[PBE] Al₄N₃F₃ [C2, #5], -1% biaxial strain in the (001) plane: electron effective mass = 0.35 m_0
[PBEsol] ZrSiC₂ [P3m1, #156] (remark: doubtful): electron effective mass = 0.77 m_0
[LAK] Ge₂OF₅ [C2/m, #12]: electron effective mass = 0.56 m_0
[mBJ] SnZnO₂ [P2₁/m, #11]: electron effective mass = 0.49 m_0
[LDA] cubic cadmium sulphide [F4̄3m, #216]: electron effective mass = 0.12 m_0; vs measured: CdS (wurtzite, P63mc): electron mass 0.21 m_e (300 K)
[PBEsol] ordered AgTa₀.₅Nb₀.₅O₃ [R3, #146]: electron effective mass = 0.59 m_0
[PBE] SiGe3O8 [Immm]: electron effective mass = 0.28 m_0
[PBEsol] Zn₆SeTe₅ [P3m1, #156], -1% uniaxial strain along [1-100]: electron effective mass = 0.11 m_0
[optB88-vdW] ordered Ge₀.₅Si₀.₅P [P3m1, #156] (remark: doubtful): electron effective mass = 0.34 m_0
[PBE] Pb₃TlCs₂I₉ [P3̄m1, #164]: electron effective mass = 0.19 m_0
[PBE+D3(BJ)] TaScYKO₆ [P4mm, #99] (remark: doubtful): electron effective mass = 0.43 m_0
[LDA] ordered MoS₀.₂₅Se₁.₇₅ [Cm, #8], +2.4% biaxial strain in the (100) plane, other dimensions held: electron effective mass = 0.72 m_0